## ordered BiSbSe0.75S0.75Te1.5 in Pm
PBE+D3(BJ) results
conduction-band effective mass: 0.23 m0

## ordered Sc0.6In0.4N in I4/mmm
DFT (LDA) results
conduction-band effective mass: 0.28 m0

## cadmium indium sulfide in I-4
DFT-PBEsol results
conduction-band effective mass: 0.18 m0
measured: CdIn2S4 (Fd-3m): electron mass = 0.3 m_e (density-of-states, Seebeck effect)

## BiSbTe3 in P2/m, sheet, thickness 1 layer
PBEsol+D3(BJ) results
conduction-band effective mass: 0.10 m0

## Al2Cl3F3 in Fmmm
DFT (r2SCAN) results
conduction-band effective mass: 0.40 m0

## ordered Ag5PS4I1.5Cl0.5 in Cm
DFT (r2SCAN) results
conduction-band effective mass: 0.22 m0

## ordered Sc0.5In0.5N in Pmmn
LAK results
remark: doubtful
conduction-band effective mass: 0.99 m0

## zabuyelite (lithium carbonate)
DFT-PBEsol results
conduction-band effective mass: 1.92 m0